Simulation summary

With phonons alone in r2SCAN, at 300 K, we obtain for HfZrC (space group F-43m) an electron mean free path λ at 300 K (r2SCAN) of 11.8 nm.